Simulation summary

- VRu2Ge (Fm-3m, no. 225): r2SCAN0 unit cell dimension a 5.946 Å